Computed values

1. Rb2SnTe4Zn in I-42m: DFT-PBEsol formation enthalpy -0.60 eV/atom
2. Zr2Co2Cu in C2/c: PET-OMat-S (machine-learned potential) formation enthalpy -0.27 eV/atom
3. MgHg3Se4 in Pc: SCAN (remark: doubtful: it includes the strain energy of another functional's geometry) formation enthalpy -0.49 eV/atom
4. AsK2Tl in Amm2: rSCAN (remark: doubtful: it includes the strain energy of another functional's geometry) formation enthalpy -0.40 eV/atom
5. AlPd8 in I4/mmm: DFT-PBEsol formation enthalpy -0.31 eV/atom
6. BSiTi3 in Cmcm: DFT (r2SCAN) formation enthalpy -0.64 eV/atom
7. Ba3N3W in Cmcm: MS-B86bl (remark: doubtful: it includes the strain energy of another functional's geometry) formation enthalpy -0.61 eV/atom
8. Al4PtSc2Sn2 in I4/mmm: SevenNet-0 (machine-learned potential) formation enthalpy -0.66 eV/atom
9. CoNiSi2Zr in F222: r²SCAN+rVV10 (remark: doubtful: it includes the strain energy of another functional's geometry) formation enthalpy -0.80 eV/atom
10. AuBa2S6Sc in Fm-3m: PET-OMat-S (machine-learned potential) formation enthalpy -1.08 eV/atom
11. BrI3Mg4Se2 in Cm: PET-OMat-S+D3(BJ) (machine-learned potential) formation enthalpy -1.38 eV/atom
12. AlLa4Zn2 in R-3m: r²SCAN+SOC (remark: doubtful: it includes the strain energy of another functional's geometry) formation enthalpy -0.24 eV/atom
13. AsSc4Se3Te in P-1, 44% unlike-species pairs, P-1 ordering: DFT (r2SCAN) formation enthalpy -1.71 eV/atom
14. TiCo5Pt4 in P4/mmm: PET-OMat-S (machine-learned potential) formation enthalpy -0.07 eV/atom
15. Sb2Te3 (antimony(III) telluride) in P2_1/m: r²SCAN+D3(BJ) formation enthalpy -0.06 eV/atom [experiment: Sb2Te3 (rhombohedral, R-3m): formation enthalpy -56.5 kJ/mol (298 K)]
16. Cd6HgTe7 in R3m: MACE-MPA-0 (machine-learned potential) formation enthalpy -0.45 eV/atom
17. Fe2Mn2NiPdPt2 in C2/m: r²SCAN+rVV10 formation enthalpy -0.33 eV/atom
18. Ag2CdGeS2Se2 in Fmm2: WC (remark: doubtful: it includes the strain energy of another functional's geometry) formation enthalpy -0.28 eV/atom
19. Ag2Br4Ca in C2/m: DFT-PBEsol formation enthalpy -1.15 eV/atom
20. Al3Au2GaTi2 in Fmmm: DFT (r2SCAN) formation enthalpy -0.52 eV/atom
21. Ru2Ga2Ge in P-3m1: DFT (r2SCAN) formation enthalpy -0.22 eV/atom
22. HfPdNiAl in P-6m2: DFT-PBEsol formation enthalpy -0.73 eV/atom
23. ScY5Zn6 in Immm: r²SCAN+D3(BJ) (remark: doubtful: it includes the strain energy of another functional's geometry) formation enthalpy -0.39 eV/atom
24. Al4As3Ga4P5 in Pmm2: WC (remark: doubtful: it includes the strain energy of another functional's geometry) formation enthalpy -0.44 eV/atom
25. Mg4AgAl3 in P4/mmm: PET-MAD-S 1.6 (machine-learned potential) formation enthalpy -0.04 eV/atom
26. Al3As2BP2 in Pm: DFT (r2SCAN) formation enthalpy -0.43 eV/atom
27. Se2SnTe2Zr in P-3m1: r²SCAN+rVV10 formation enthalpy -0.74 eV/atom
28. GeNi2Si3Ti4 in Amm2: hybrid DFT (HSE06) formation enthalpy -0.74 eV/atom
29. Ir3Sn7 in Im-3m: DFT-PBEsol formation enthalpy -0.32 eV/atom
30. Bi2Ca5O2 in P4/mmm: SCAN formation enthalpy -1.97 eV/atom
31. CdMgPdZr in F-43m: WC formation enthalpy -0.42 eV/atom
32. Ag5Mg in P-62m: MACE-MPA-0 (machine-learned potential) formation enthalpy -0.11 eV/atom